Computed values

α-quartz GeO2 in P3121, vacancy of O, charge +2 by r²SCAN -> Bader atomic charge at a single O site (distance to defect centre: 4.4 Å) -1.27 e, Bader atomic charge at a single O site (distance to defect centre: 4.7 Å) -1.28 e, Bader atomic charge at a single Ge site (distance to defect centre: 4.8 Å) 2.50 e, Bader atomic charge at a single O site (distance to defect centre: 5.2 Å) -1.28 e, Bader atomic charge at a single Ge site (distance to defect centre: 5.8 Å) 2.50 e, Bader atomic charge at a single Ge site (distance to defect centre: 6.0 Å) 2.50 e
extra H atom at an interstitial site near the amorphous Al$_{2}$O$_{3}$/amorphous InGa$_{3}$Zn$_{2}$O$_{8}$ interface, 1.4 Å deep in the amorphous InGa$_{3}$Zn$_{2}$O$_{8}$ measured from interface #2, number of bonds: 1 to O for charge +1 e, 2 to Ga for charge -1 e by HSE06 (remark: one site in one model; this method missed its lab check) -> isotropic HFCC (1H) of the atom with the largest spin population, charge state 0 1357.0 MHz
the reaction SiH2Cl2* → SiHCl2* + H* on Si-terminated C54-TiSi2(111) precovered with 3.7 N(CH3)2 per nm², 1.36 nm² cell by RPBE//rev-vdW-DF2 (remark: the layer rearranges into a higher form than its reference, and a lower one may exist) -> E$_{a}$,rev (from separately adsorbed products) 1.05 eV, E$_{TS}$ − E(gas-phase reactant) 1.62 eV
clean Rh(111), Si atom (in SiH; bonded to H, and to 3 Rh of the surface; one of 2 alike) of reacted Si2H6 (split into H2Si2 (on Rh) and 4 × H (on Rh)), 1.01 nm⁻² coverage by r2SCAN ΔSCF on r2SCAN+rVV10 geometries (remark: not checked against measurements; other products may be lower) -> ΔBE(Si 2p3/2) vs. Si bonded to 3 H and Si in Si$_{2}$H$_{6}$(g) after adding Φ of the adsorbate-free surface -2.21 eV, initial-state contribution to the Si 2p3/2 core-level shift relative to Si bonded to 3 H and Si in gas-phase Si$_{2}$H$_{6}$ (work function of the adsorbate-free surface added) 1.25 eV, ΔBE_final-state(Si 2p3/2) relative to Si bonded to 3 H and Si in Si$_{2}$H$_{6}$(g) after adding Φ of the adsorbate-free surface -3.46 eV
(Sc, Ta) co-doped anatase TiO$_{2}$ (4 Sc_Ti + 4 Ta_Ti in 8 f.u.), lowest-energy configuration in the search, zero-stress geometry, symmetry P2/c, a ≤ b along the parent anatase axes, single-domain crystal at constant strain, 0 K by PBEsol (remark: the same calculation in r2SCAN+rVV10 missed its lab check) -> secant permittivity along b between ±1 MV/cm 16.4, ΔP$_{b}$ from 0 to 1 MV/cm (E ∥ b) 1.36 μC/cm², stored energy density at 1 MV/cm along the b axis 0.68 J/cm³
wurtzite GaN doped with 25% Sb on the cation sites, zero stress, one Ga$_{36}$Sb$_{12}$N$_{48}$ special quasirandom structure (SQS), single-domain by HSE06 (remark: not checked against measurements; functionals disagree widely) -> piezoelectric constant e$_{33}$ -0.22 C/m2
CH$_{3}$* + O* → CH$_{2}$* + OH* on Mo(110) by r2SCAN+rVV10//rev-vdW-DF2 (remark: the same calculation in rev-vdW-DF2 missed its lab check) -> transition-state energy relative to the separately adsorbed reactants 1.44 eV
loss of one F atom from adsorbed RuOF to the Ru(0001) surface, leaving RuO* and F*, at a boron precoverage of 23.6 atoms per nm², surface cell area 1.02 nm² by optB88-vdW//rev-vdW-DF2 (remark: the same calculation in rev-vdW-DF2 missed its lab check on clean surfaces' barriers; the layer has a lower arrangement that the search missed; the surface itself rearranges; the search may have missed a lower arrangement of the layer; only an estimate, as no saddle converged) -> transition-state destabilization relative to the clean surface, both energies referenced to the gas (positive = less stable) -2.31 eV
titanium carbide in Fm$\bar{3}$m, #225, Ti-site Co (CoTi) by optB86b-vdW on r2SCAN geometries (remark: not checked against measurements) -> dissolution energy of Co with elemental bulk Co and Ti as reference states 4.17 eV
layered hexagonal (held flat) GaN with Zn on 16.7% of the cation sites and Ta on 8.33% of the cation sites, stress-free, one quasi-random Ga36Zn8Ta4N48 cell by LDA (remark: not checked against measurements) -> relative energy (wurtzite phase = 0) 363.9 meV per formula unit
pristine Si–Co–Si-terminated (111) surface of CoSi$_{2}$, etch step HBr(g) → Br (on 1 Co and 1 Si) + H (on 1 Co and 1 Si) (HBr breaking its H-Br bond), 1.10 nm² surface cell by r2SCAN+rVV10 -> Br-H separation at the saddle point (bond broken in the reaction) 1.55 Å, lower bound on the imaginary frequency of the first-order saddle point 186 1/cm
amorphous In-Ga-O with In:Ga = 1:1, In atom (bonded to 5 O; 2.71 Å from the defect) at interstitial H (charge -1; as a hydroxyl; nearest metals Ga at 2.3 Å, In at 2.5 Å, In at 2.7 Å, In at 2.7 Å and In at 2.9 Å) by LAK on r2SCAN geometries (remark: such values missed their lab check, which had only other elements; a learned potential made the glass; metals trap two of the electrons, and in HSE06 such forms are almost never as stable as charge +1) -> QCC C_Q for In-115 -191 MHz